First-principles data

Q: What does PET-OMAD-S (machine-learned potential) give for Ca3Al2Se6 (R3)?
A: The modulus of rigidity (Hill average) is 11.20 GPa, the Young's modulus (Voigt–Reuss–Hill average) is 28.52 GPa, the second-order elastic constant C11 is 36.33 GPa, the second-order elastic constant C12 is 14.39 GPa, the second-order elastic constant C13 is 10.89 GPa and the second-order elastic constant C33 is 44.01 GPa.

Q: What does PBEsol give for CsRbHOI (Cm)?
A: The modulus of rigidity (Hill average) is 4.62 GPa, the Young's modulus (Voigt–Reuss–Hill average) is 12.36 GPa, the Hill-averaged Poisson ratio is 0.339, the polycrystalline longitudinal sound velocity is 2.222 km s⁻¹, the transverse wave speed cT in a polycrystalline solid is 1.097 km s⁻¹ and the Debye temperature derived from elastic moduli is 116.3 K.

Q: What does PET-OMat-S (machine-learned potential) give for MgLaNi2Si2 (P-3m1)?
A: The modulus of rigidity (Hill average) is 54.19 GPa, the Young's modulus (Voigt–Reuss–Hill average) is 137.6 GPa, the second-order elastic constant C11 is 190.3 GPa, the second-order elastic constant C12 is 65.68 GPa, the second-order elastic constant C13 is 56.97 GPa and the second-order elastic constant C33 is 161.3 GPa.

Task: estimate the MACE-MPA-0+D3(BJ) (machine-learned potential) result for NaLiH6PtO6 (P3).
Answer: modulus of rigidity (Hill average) 24.15 GPa, Young's modulus (Voigt–Reuss–Hill average) 61.17 GPa, highest Γ-point phonon frequency of the simulation cell 3314 cm⁻¹, mixing enthalpy with respect to P-3 Li2H6PtO6 and P-3 Na2H6PtO6 11.24 meV atom⁻¹ and Hill-averaged Poisson ratio 0.267

Q: What does PBEsol give for LaZrCu2Sb2 (P-3m1)?
A: The modulus of rigidity (Hill average) is 54.92 GPa, the Young's modulus (Voigt–Reuss–Hill average) is 139.1 GPa, the second-order elastic constant C11 is 194.1 GPa, the second-order elastic constant C12 is 73.47 GPa, the second-order elastic constant C13 is 70.63 GPa and the second-order elastic constant C33 is 110.5 GPa.

Q: What does PBEsol give for Zn4TaNbN6 (C2)?
A: The modulus of rigidity (Hill average) is 56.17 GPa, the Young's modulus (Voigt–Reuss–Hill average) is 151.5 GPa, the Hill-averaged Poisson ratio is 0.349, the polycrystalline longitudinal sound velocity is 5.875 km s⁻¹ and the transverse wave speed cT in a polycrystalline solid is 2.832 km s⁻¹.

Task: estimate the PET-OMat-S (machine-learned potential) result for Zr5Co (P4/mmm).
Answer: modulus of rigidity (Hill average) 29.74 GPa, Young's modulus (Voigt–Reuss–Hill average) 80.77 GPa, second-order elastic constant C11 150.9 GPa, second-order elastic constant C12 63.77 GPa, second-order elastic constant C13 77.86 GPa and second-order elastic constant C33 114.6 GPa

Task: estimate the PBEsol result for HfTiGe2Te2 (P4mm).
Answer: modulus of rigidity (Hill average) 68.44 GPa, Young's modulus (Voigt–Reuss–Hill average) 167.8 GPa, second-order elastic constant C11 171.4 GPa, second-order elastic constant C12 74.31 GPa, second-order elastic constant C13 66.91 GPa and second-order elastic constant C33 160.5 GPa

Task: estimate the PET-OMat-S+D3(BJ) (machine-learned potential) result for AgCuAl2Te4 (I-42m).
Answer: modulus of rigidity (Hill average) 16.81 GPa, Young's modulus (Voigt–Reuss–Hill average) 45.62 GPa, second-order elastic constant C11 66.13 GPa, second-order elastic constant C12 48.88 GPa, second-order elastic constant C13 45.02 GPa and second-order elastic constant C33 69.63 GPa

Task: estimate the PET-OMAD-S (machine-learned potential) result for Si-III.
Answer: modulus of rigidity (Hill average) 38.79 GPa, Young's modulus (Voigt–Reuss–Hill average) 101.0 GPa, second-order elastic constant C11 149.2 GPa, second-order elastic constant C12 52.65 GPa, second-order elastic constant C44 33.49 GPa and Hill-averaged Poisson ratio 0.302
When Si (Fd-3m) is measured, the shear modulus is 65 GPa, the Young's modulus is 170 GPa (single crystal, LSI chip) and the Poisson's ratio is 0.28 (298 K).

Task: estimate the PET-MAD-S 1.6 (machine-learned potential) result for CaZn3Al4 (P4/mmm).
Answer: modulus of rigidity (Hill average) 43.69 GPa, Young's modulus (Voigt–Reuss–Hill average) 108.4 GPa, second-order elastic constant C11 127.2 GPa, second-order elastic constant C12 28.38 GPa, second-order elastic constant C13 50.07 GPa and second-order elastic constant C33 117.4 GPa

Q: What does PET-OMat-S+D3(BJ) (machine-learned potential) give for MgSc2SnN4 (I-42m)?
A: The modulus of rigidity (Hill average) is 48.17 GPa, the Young's modulus (Voigt–Reuss–Hill average) is 128.8 GPa, the second-order elastic constant C11 is 166.5 GPa, the second-order elastic constant C12 is 113.7 GPa, the second-order elastic constant C13 is 111.3 GPa and the second-order elastic constant C33 is 175.2 GPa.

Q: What does MACE-MPA-0 (machine-learned potential) give for MnGaSn (I4mm) (remark: not the ground state; doubtful: it relaxed to a cell whose proportions differ from the given one's by over 8%)?
A: The modulus of rigidity (Hill average) is 15.30 GPa, the Young's modulus (Voigt–Reuss–Hill average) is 41.98 GPa, the second-order elastic constant C11 is 64.99 GPa, the second-order elastic constant C12 is 53.50 GPa, the second-order elastic constant C13 is 45.81 GPa and the second-order elastic constant C33 is 72.58 GPa.

Q: What does MACE-MPA-0 (machine-learned potential) give for Mo2RuAl (Immm)?
A: The modulus of rigidity (Hill average) is 100.8 GPa, the Young's modulus (Voigt–Reuss–Hill average) is 268.5 GPa, the Hill-averaged Poisson ratio is 0.332, the polycrystalline longitudinal sound velocity is 6.685 km s⁻¹, the transverse wave speed cT in a polycrystalline solid is 3.354 km s⁻¹ and the Debye temperature derived from elastic moduli is 455.9 K.

Task: estimate the PET-OMat-S (machine-learned potential) result for MgBe2ZnSeS3 (Cm).
Answer: modulus of rigidity (Hill average) 36.09 GPa, Young's modulus (Voigt–Reuss–Hill average) 92.51 GPa, highest Γ-point phonon frequency of the simulation cell 534.7 cm⁻¹, mixing enthalpy with respect to P-42m MgBe2ZnSe4 and P-42m MgBe2ZnS4 8.403 meV atom⁻¹, Hill-averaged Poisson ratio 0.282 and polycrystalline longitudinal sound velocity 6.133 km s⁻¹

Q: What does SevenNet-l3i5 (machine-learned potential) give for ZrRh2Cu (Fm-3m)?
A: The modulus of rigidity (Hill average) is 34.33 GPa, the Young's modulus (Voigt–Reuss–Hill average) is 96.56 GPa, the second-order elastic constant C11 is 187.8 GPa, the second-order elastic constant C12 is 164.4 GPa, the second-order elastic constant C44 is 67.85 GPa and the Hill-averaged Poisson ratio is 0.407.

Q: What does PET-OMAD-S (machine-learned potential) give for IrRh2Al3 (P4/mmm)?
A: The modulus of rigidity (Hill average) is 104.5 GPa, the Young's modulus (Voigt–Reuss–Hill average) is 267.5 GPa, the second-order elastic constant C11 is 319.1 GPa, the second-order elastic constant C12 is 144.1 GPa, the second-order elastic constant C13 is 145.1 GPa and the second-order elastic constant C33 is 313.3 GPa.

Q: What does PBEsol give for Al3BP4 (Cm)?
A: The modulus of rigidity (Hill average) is 54.48 GPa, the Young's modulus (Voigt–Reuss–Hill average) is 137.4 GPa, the highest Γ-point phonon frequency of the simulation cell is 603.4 cm⁻¹, the mixing enthalpy with respect to P63mc BP and P63mc AlP is 183.9 meV atom⁻¹, the Hill-averaged Poisson ratio is 0.261 and the HV (empirical estimate) is 8.226 GPa.

Q: What does r2SCAN give for Ta2O5 (C2/m)?
A: The modulus of rigidity (Hill average) is 26.12 GPa, the Young's modulus (Voigt–Reuss–Hill average) is 69.56 GPa, the Hill-averaged Poisson ratio is 0.331, the polycrystalline longitudinal sound velocity is 4.156 km s⁻¹ and the transverse wave speed cT in a polycrystalline solid is 2.087 km s⁻¹.
In experiments on Ta2O5 (phase not stated), the shear modulus is 58 GPa (effective C44 of textured sputtered film, surface acoustic waves), the Young's modulus is 144 GPa (film, dual ion beam sputtered, after annealing), the Poisson's ratio is 0.29 (film), the longitudinal speed of sound is 4.8 km/s (textured sputtered film, surface acoustic waves) and the transverse speed of sound is 2.6 km/s (textured polycrystalline sputtered film).

Q: What does PET-OMAD-S+D3(BJ) (machine-learned potential) give for CsMg2Hg2As3 (Pmmm)?
A: The modulus of rigidity (Hill average) is 21.91 GPa, the Young's modulus (Voigt–Reuss–Hill average) is 54.96 GPa, the Hill-averaged Poisson ratio is 0.254, the polycrystalline longitudinal sound velocity is 3.117 km s⁻¹, the transverse wave speed cT in a polycrystalline solid is 1.789 km s⁻¹ and the Debye temperature derived from elastic moduli is 203.8 K.

Q: What does PET-MAD-S 1.6 (machine-learned potential) give for Cs2ScBiTe4 (P2/m)?
A: The modulus of rigidity (Hill average) is 16.89 GPa, the Young's modulus (Voigt–Reuss–Hill average) is 42.19 GPa, the highest Γ-point phonon frequency of the simulation cell is 190.5 cm⁻¹, the Hill-averaged Poisson ratio is 0.249, the polycrystalline longitudinal sound velocity is 3.028 km s⁻¹ and the transverse wave speed cT in a polycrystalline solid is 1.750 km s⁻¹.

Q: What does rVV10 give for ZrPbPtS6 (P3m1)?
A: The modulus of rigidity (Hill average) is 21.79 GPa, the Young's modulus (Voigt–Reuss–Hill average) is 55.86 GPa, the second-order elastic constant C11 is 132.6 GPa, the second-order elastic constant C12 is 36.98 GPa, the second-order elastic constant C13 is 19.97 GPa and the second-order elastic constant C33 is 38.66 GPa.

Task: estimate the PET-OMAD-S (machine-learned potential) result for HfSiGe2O8 (Cmmm).
Answer: modulus of rigidity (Hill average) 129.1 GPa, Young's modulus (Voigt–Reuss–Hill average) 326.7 GPa, Hill-averaged Poisson ratio 0.265, polycrystalline longitudinal sound velocity 7.700 km s⁻¹, transverse wave speed cT in a polycrystalline solid 4.353 km s⁻¹ and Debye temperature derived from elastic moduli 674.8 K

Q: What does SevenNet-l3i5 (machine-learned potential) give for AlGaSb2O8 (P2)?
A: The modulus of rigidity (Hill average) is 100.4 GPa, the Young's modulus (Voigt–Reuss–Hill average) is 253.8 GPa, the highest Γ-point phonon frequency of the simulation cell is 744.6 cm⁻¹, the Hill-averaged Poisson ratio is 0.263, the polycrystalline longitudinal sound velocity is 7.166 km s⁻¹ and the transverse wave speed cT in a polycrystalline solid is 4.062 km s⁻¹.

Task: estimate the Stillinger-Weber (force field) result for Hg2ZnCd3Se6 (P1).
Answer: modulus of rigidity (Hill average) 26.62 GPa, Young's modulus (Voigt–Reuss–Hill average) 68.83 GPa, highest Γ-point phonon frequency of the simulation cell 296.1 cm⁻¹, mixing enthalpy with respect to Cc HgZn2Se3 and Cc HgCd2Se3 4.044 meV atom⁻¹, Hill-averaged Poisson ratio 0.293 and polycrystalline longitudinal sound velocity 3.722 km s⁻¹

Q: What does PBEsol give for Ba2SnO4 (Fddd)?
A: The modulus of rigidity (Hill average) is 20.53 GPa, the Young's modulus (Voigt–Reuss–Hill average) is 55.89 GPa, the Hill-averaged Poisson ratio is 0.361, the polycrystalline longitudinal sound velocity is 4.147 km s⁻¹ and the transverse wave speed cT in a polycrystalline solid is 1.933 km s⁻¹.

Task: estimate the PBEsol result for CsLi2AsBr6 (R-3).
Answer: modulus of rigidity (Hill average) 6.94 GPa, Young's modulus (Voigt–Reuss–Hill average) 17.76 GPa, second-order elastic constant C11 29.81 GPa, second-order elastic constant C12 8.89 GPa and second-order elastic constant C13 5.95 GPa

Q: What does SevenNet-0 (machine-learned potential) give for Hf3NbGa2N2 (P3m1)?
A: The modulus of rigidity (Hill average) is 48.38 GPa, the Young's modulus (Voigt–Reuss–Hill average) is 131.6 GPa, the second-order elastic constant C11 is 224.8 GPa, the second-order elastic constant C12 is 115.9 GPa, the second-order elastic constant C13 is 130.9 GPa and the second-order elastic constant C33 is 202.2 GPa.

Q: What does PBEsol give for K2SrCd2S4 (C2/m)?
A: The modulus of rigidity (Hill average) is 12.31 GPa, the Young's modulus (Voigt–Reuss–Hill average) is 31.86 GPa, the highest Γ-point phonon frequency of the simulation cell is 296.7 cm⁻¹, the Hill-averaged Poisson ratio is 0.294, the polycrystalline longitudinal sound velocity is 3.429 km s⁻¹ and the transverse wave speed cT in a polycrystalline solid is 1.853 km s⁻¹.

Task: estimate the PET-OMat-S (machine-learned potential) result for MgPb2SnS4 (P2/m).
Answer: modulus of rigidity (Hill average) 29.17 GPa, Young's modulus (Voigt–Reuss–Hill average) 74.58 GPa, highest Γ-point phonon frequency of the simulation cell 241.2 cm⁻¹, Hill-averaged Poisson ratio 0.279, polycrystalline longitudinal sound velocity 4.024 km s⁻¹ and transverse wave speed cT in a polycrystalline solid 2.230 km s⁻¹

Q: What does SevenNet-l3i5 (machine-learned potential) give for BaSrAgZn (R3m)?
A: The modulus of rigidity (Hill average) is 6.00 GPa, the Young's modulus (Voigt–Reuss–Hill average) is 16.03 GPa, the second-order elastic constant C11 is 53.62 GPa, the second-order elastic constant C12 is 27.50 GPa, the second-order elastic constant C13 is 8.15 GPa and the second-order elastic constant C33 is 10.03 GPa.

Task: estimate the PBEsol result for MgCd3Pb2O8 (R-3m).
Answer: modulus of rigidity (Hill average) 32.13 GPa, Young's modulus (Voigt–Reuss–Hill average) 88.89 GPa, second-order elastic constant C11 174.4 GPa, second-order elastic constant C12 104.4 GPa, second-order elastic constant C13 97.41 GPa and second-order elastic constant C33 198.2 GPa